First-principles data

SnPbHg6Se6Te2 (#6); DFT-PBEsol; mean Hg-site bond distance (CN = 6) 2.900 Å
tantalum mercury bromide (Ta2HgBr6) (#12); r²SCAN+D3(BJ); mean Hg-site bond distance (CN = 6) 3.509 Å